First-principles data

* slab model of the tetragonal HfO₂ (110) surface (P42/nmc, free-standing, 6 cation layers), indexed on a 3.6 × 3.6 × 5.2 Å cell, with 2 NH3 taken up on each face per 26 Å² cell: r2SCAN on r2SCAN+rVV10 geometries (remark: not checked against measurements; the film left that phase as it relaxed, and what it became depends on the search; the phase may yet survive in DFT) excess energy per surface area (mean of both faces, relative to the crystal and free NH3 at 0 K) 0.288 J/m², energy relative to the bulk monoclinic (P21/c) phase and free NH3 at 0 K 225.4 meV per cation
* free-standing Hf₀.₅Zr₀.₅O₂ slab (parent phase: polar orthorhombic Pca21, orientation: (111), cation layers: 5), polar axis c, Hf and Zr in alternate planes, with 1 H2O taken up on each face per 45 Å² cell: one-shot HSE06 on r2SCAN+rVV10 orbitals and geometries (remark: not checked against measurements; includes the effect of the field from its faces' net charge) excess energy per surface area (mean of both faces, relative to the crystal and free H2O at 0 K) 0.782 J/m², energy relative to the bulk monoclinic (P21/c) phase and free H2O at 0 K 287.7 meV per cation
* free-standing ZrO₂ slab (parent phase: polar orthorhombic Pca21, orientation: (101), cation layers: 8), polar axis c, with 1 NH3 taken up on each face per 37 Å² cell: r2SCAN+rVV10 (remark: not checked against measurements; includes the effect of the field from its faces' net charge; it may have no barrier to the lower form; only metastable) excess energy per surface area (mean of both faces, relative to the crystal and free NH3 at 0 K) 1.462 J/m², energy relative to the bulk monoclinic (P21/c) phase and free NH3 at 0 K 457.8 meV per cation, energy change from the bare film (per NH3 taken up, negative if favorable) -1.576 eV, energy above the lowest structure found for this film 32 meV per cation